First-principles data

F35N2OP7 (space group P3m1, #156) by r2SCAN+rVV10 => net magnetic moment μ 0.00 μB/atom
AgGdHg22Mg8Te32 (space group Cm, #8) by r2SCAN+rVV10 => theoretical electronic band gap 0.50 eV
Bi3In5O (space group I4/mcm, #140), (103) surface by r2SCAN+rVV10 (remark: perhaps lowered by a distortion) => γ_surf 0.50 J m-2
Al3Ga5GeO14 (space group Cm, #8) by DFT-r2SCAN => high-frequency dielectric constant ε∞ (r2SCAN) 3.42
Mn3MoN4 (space group P63/mmc, #194) by DFT-r2SCAN => maximum atomic magnetic moment μ_max 3.59 μ_B, magnetization 0.00 T, magnitude of the spin polarization at the Fermi level 0.00 %, E(lowest non-FM order) − E(FM) -180 meV per magnetic atom
Ba7Bi3 (space group I4/mmm, #139) by r2SCAN+rVV10 => net magnetic moment μ 0.00 μB/atom
FH2NZn (space group P212121, #19) by r2SCAN+rVV10 => theoretical density 3.58 g/cm³, formation energy with respect to competing phases -25 meV atom⁻¹, cohesive energy 3.49 eV atom⁻¹
N7Si4Y2 (space group P1, #1) by DFT-r2SCAN => theoretical electronic band gap 1.25 eV
Mg63N48SnZn8 (space group P1, #1) by DFT-r2SCAN => theoretical density 3.15 g/cm³, cohesive energy 3.70 eV atom⁻¹
BOsTa (space group Pnma, #62), (110) surface by DFT-r2SCAN => γ_surf 2.75 J m-2
Li3LuO3 (space group P21/m) by DFT-HSE06 => theoretical minimum direct band gap 6.27 eV, theoretical band gap with SOC 6.24 eV
Na11CuSi12O12N12 (space group P1) by r2SCAN+rVV10 => theoretical electronic band gap 3.42 eV
Gd5Rh11 (space group F-43m, #216) by DFT-r2SCAN (remark: the magnetic order is undecided) => net magnetic moment μ 2.17 μB/atom
C3Sc3Zr (space group I4132, #214) by DFT-r2SCAN (remark: the magnetic order is undecided) => maximum atomic magnetic moment μ_max 0.06 μ_B, magnetization 0.11 T, magnitude of the spin polarization at the Fermi level 7 %
Ba4Cu3O6(O2) (space group R3m) by r2SCAN+U => net magnetic moment μ 0.00 μB/atom
Mn3FeCo4Sb2 (space group I4/mmm), (001) surface, slab: large by DFT-r2SCAN => adsorption energy of OH calculated with the r²SCAN functional 0.03 eV, adsorption energy of H2O calculated with the r²SCAN functional -0.55 eV, OH adsorption energy minus H2O adsorption energy with the r2SCAN meta-GGA functional 0.59 eV